Sn2Si3CGe4 in Cm, (010) surface, 7.8 Å film by PW91 => WF 4.46 eV
HfTi$_{2}$ (100) surface in C2/m, slab thickness = 5.3 Å by PBE => mean nearest-neighbour distance 2.780 Å, z$_{max}$ − z$_{min}$ of the slab's atomic positions 4.498 Å, smallest interatomic separation 2.759 Å
KNaMg$_{2}$As$_{2}$ in P4mm, neutral antisite sodium on the magnesium sublattice, 24-atom simulation cell, with respect to the elemental phases by PET-OMat-S (machine-learned potential) => ΔE$_{f}$ 1.14 eV
β-Y$_{2}$Si$_{2}$O$_{7}$ in C2/m, neutral yttrium interstitial, 33-atom simulation cell, with respect to the elemental phases by r²SCAN+D3(BJ) (remark: doubtful: it includes the strain energy of another functional's geometry) => ΔE$_{f}$ 3.43 eV